First-principles data

Calculations on hexafluorobutadiene adsorbed on bare amorphous InGaZnO4 (adsorbed as the whole molecule, 0.86 per square nanometre) with r²SCAN+rVV10 (remark: not checked against measurements; one small patch, and a learned potential made the glass; a bond of the surface opens) yield a ΔE_ads (negative means binding) of -3.27 eV.